## Au4Cd3Nb (P4/mmm, tetragonal)
DFT (r2SCAN) results
remark: without LO-TO splitting
highest-frequency Γ mode without LO–TO splitting: 188 1/cm

## AgBi3Pt4Sr2 (P-4m2, tetragonal)
PET-MAD-S 1.6 (machine-learned potential) results
remark: doubtful: it relaxed to a cell whose proportions differ from the given one's by over 8%; without LO-TO splitting
highest-frequency Γ mode without LO–TO splitting: 155 1/cm

## CZr6 (P-31m, trigonal)
PET-OMAD-S (machine-learned potential) results
remark: without LO-TO splitting
highest-frequency Γ mode without LO–TO splitting: 544 1/cm

## C2SiTa (P-4m2, tetragonal), on the lattice of TiSiC2
DFT (r2SCAN) results
remark: without LO-TO splitting
highest-frequency Γ mode without LO–TO splitting: 766 1/cm

## C6H15Cl3CuN2O (Pna21), at 1.5 GPa
rVV10 results
remark: without LO-TO splitting
highest-frequency Γ mode without LO–TO splitting: 3230 1/cm

## C23H11F5O2S2 (P-1, triclinic), at 1 GPa
r2SCAN+D3(BJ) results
remark: doubtful: the cell isn't fully relaxed; without LO-TO splitting
highest-frequency Γ mode without LO–TO splitting: 3280 1/cm

## Al5As2GaP4 (Cm, monoclinic)
PET-OMAD-S+D3(BJ) (machine-learned potential) results
remark: without LO-TO splitting
highest-frequency Γ mode without LO–TO splitting: 448 1/cm

## HgNa2Se3SiTe (Cm, monoclinic)
PET-MAD-S 1.6 (machine-learned potential) results
remark: without LO-TO splitting
highest-frequency Γ mode without LO–TO splitting: 436 1/cm

## MgZn8 (I4/mmm, tetragonal)
PET-OMAD-S (machine-learned potential) results
remark: without LO-TO splitting
highest-frequency Γ mode without LO–TO splitting: 256 1/cm

## Ag2CaCl4 (C2/m, monoclinic)
DFT-PBEsol results
remark: without LO-TO splitting
highest-frequency Γ mode without LO–TO splitting: 242 1/cm

## CuLi7 (Cmmm, orthorhombic)
PET-MAD-S 1.6 (machine-learned potential) results
remark: without LO-TO splitting
highest-frequency Γ mode without LO–TO splitting: 348 1/cm

## Ga5HfMoNi (Pmm2, orthorhombic)
SevenNet-l3i5 (machine-learned potential) results
remark: without LO-TO splitting
highest-frequency Γ mode without LO–TO splitting: 228 1/cm

## Hf3PtSb2Zr3 (P-62m, hexagonal)
PET-OMat-S (machine-learned potential) results
remark: without LO-TO splitting
highest-frequency Γ mode without LO–TO splitting: 191 1/cm

## AlB2-type VB2 (P6/mmm), -2.4% biaxial strain in the (0001) plane
DFT (LDA) results
remark: without LO-TO splitting
highest-frequency Γ mode without LO–TO splitting: 1044 1/cm

## Ge3Mg2 (Pnnm, orthorhombic)
PET-OMAD-S (machine-learned potential) results
remark: without LO-TO splitting
highest-frequency Γ mode without LO–TO splitting: 262 1/cm

## CdMnPSr (P4/nmm, tetragonal)
PET-OMat-S (machine-learned potential) results
remark: without LO-TO splitting
highest-frequency Γ mode without LO–TO splitting: 338 1/cm